Calculated properties

ordered Ta0.25Nb0.75C (#221), tungsten dopant on a tantalum site, site fraction 1/4 / r2SCAN / DOS within ~0.4 eV of EF 0.342 states/eV per atom
V4InAlC2 (#187), silicon dopant on an indium site, site fraction 1/4 / LDA / DOS within ~0.4 eV of EF 0.618 states/eV per atom
In3Se (#166), phosphorus dopant on a selenium site, site fraction 1/7 / r2SCAN-L / DOS within ~0.4 eV of EF 0.379 states/eV per atom
Mg3Sc4Cu (P4/mmm) / r2SCAN / DOS within ~0.4 eV of EF 0.898 states/eV per atom
Mn3CuO4 (#69) / WC / DOS within ~0.4 eV of EF 0.422 states/eV per atom / spin polarisation of the electronic states near the Fermi level -22.42 % / largest on-site spin moment 3.372 μ_B
Ti4MoWCr6 (#139) / r2SCAN (remark: doubtful: a missing or small moment may come from starting with too little spin, or none) / DOS within ~0.4 eV of EF 1.316 states/eV per atom / ΔH_mix relative to Ti2WCr3 (P4/mmm) and Ti2MoCr3 (P4/mmm) 41.52 meV per atom
CsF2 (#139), potassium dopant on a cesium site, K doping level: 20% / HSE06 / DOS within ~0.4 eV of EF 0.502 states/eV per atom
Zr3Ta5C8 (#12), neutral carbon vacancy (site 3 of 4), 48-atom simulation cell / PBEsol / DOS within ~0.4 eV of EF 0.252 states/eV per atom